Computed values

Crystal & Case & Method & Remark & Onset of the O K-edge absorption (where the cross-section reaches 0.25 Mb) [eV] & Centroid of the O K-edge absorption (over 528 to 548 eV) [eV] & Peak energy of the O K-edge absorption (1st of 3 peaks) [eV] & Peak energy of the O K-edge absorption (2nd of 3 peaks) [eV] & Peak energy of the O K-edge absorption (3rd of 3 peaks) [eV] \\
\hline
a-InGaZnO$_4$ (cooling rate 3 K/ps) & O atom (neighbours Ga at 1.79 Å (which has 4 O), Ga at 1.84 Å (4 O), In at 2.23 Å (6 O)), quenched structure 5, no defects, broadening of 1 eV, energy axis shifted so the ZnO peak matches experiment & LAK with a full core hole on r2SCAN geometries & such values missed their lab check; a learned potential made the glass & 531.84 & 538.78 & 535.2 & 538.4 & 546.0 \\